DFT results

formula & space group & theory & remark & energy of mixing from Pd2Si and Ni2Si in the P-62m structure [meV/atom] \\
\hline
NiPdSi & P$\bar{6}$2m & r2SCAN+rVV10 & doubtful: the cell and its end members may not have kept one structure & 125.4 \\